First-principles data

crystal; space group; case; lab value; theory; remark; result
Tl3InP2Sb2; C2; -; -; r²SCAN; without LO-TO splitting; maximum zone-center phonon frequency (no LO-TO splitting) 296 1/cm
Nb2B; R3m; -; -; SCAN; doubtful: it includes the strain energy of another functional's geometry; ΔH_f -0.24 eV per atom
Rb2Ag2ThS4; C2/m; in the K2Ag2ThS4 lattice; -; HSEsol; -; theoretical minimum direct band gap 2.262 eV
KBrCl2; R-3m; sheared by +1.5% between the [1-100] and [0001] axes; -; r2SCAN+rVV10; -; "E_strained − E_unstrained -0.033 meV/atom; shearing stress (τ) -0.018 GPa"
NiIr5; P-6m2; in the NiCu5 lattice; -; HSE06; -; density of states within about 0.2 eV of the Fermi energy 0.770 states/eV per atom
SrNi2Sb2; P-3m1; -; -; r²SCAN; without LO-TO splitting; maximum zone-center phonon frequency (no LO-TO splitting) 223 1/cm
molybdenum diarsenide; C2/m; -1.6% (001) biaxial strain; -; HISS; -; "density of states within about 0.2 eV of the Fermi energy 0.119 states/eV per atom; E_strained − E_unstrained 10.02 meV/atom; average of the two in-plane principal stresses (tension taken as positive) -6.362 GPa"
CsRb2As; Fm-3m; -; -; SG4; -; "lowest optical phonon frequency at Γ (imaginary shown as negative) 47.80 1/cm; signed birefringence (n_ε − n_ω) 0.000"
Ta2Ti3CN4; P-6m2; -; -; PBEsol; without LO-TO splitting; maximum zone-center phonon frequency (no LO-TO splitting) 699 1/cm
Li3VS3Se; R3m; -; -; HSE06; -; "theoretical density 1.896 g/cm3; mean nearest-neighbor separation 2.267 angstrom; cell parameter a 8.604 angstrom; c-axis lattice parameter 10.12 angstrom; mean distance d_avg of the 4 nearest atoms from the Li site 2.491 angstrom"
Na2InRhCl6; R3; -; -; PET-OMat-S+D3(BJ) (machine-learned potential); without LO-TO splitting; maximum zone-center phonon frequency (no LO-TO splitting) 247 1/cm
dialuminum tritelluride; Cc; -; Al2Te3 (hexagonal, P63mc): band gap = 2.3 eV; TPSSh; -; theoretical minimum direct band gap 2.265 eV
Lu3ScS3O4; Amm2; -; -; PBEsol; -; average electron effective mass 0.27 m_0
ordered In0.25Al0.75Sb; P-43m; pressurized to 1 GPa; -; evGW0@r2SCAN; -; theoretical band gap 1.54 eV
NiCu7; Fm-3m; -; -; PBEsol; -; bulk modulus 177 GPa
ordered HgTe0.5S0.5; P-4m2; -; -; SOGGA11; -; enthalpy of mixing ΔH_mix from the F-43m end members HgTe and HgS 30.33 meV/atom